DFT results

formula & symmetry & theory & result \\
\hline
Ta2WCo9 & P4/mmm & DFT-r2SCAN & nearest neighbours (Co–Co) 2.51 Å; nearest neighbours (W–Co) 2.51 Å; nearest neighbours (Ta–Co) 2.55 Å \\
monoclinic Sr₂LaNi₄Ga₂ & #12 & DFT-r2SCAN & nearest neighbours (Ni–Ga) 2.42 Å; nearest neighbours (La–Ni) 2.87 Å; nearest neighbours (Sr–Ni) 3.04 Å \\